monoclinic ZrO2 (P21/c), C on O's site next to Ti on Zr's site, charge -2, at a 4-fold site of O, C1 symmetry by RPBE at r²SCAN's lattice (remark: the structure may be metastable in r2SCAN) → C-Ti bond distance at the defect site 1.896 Å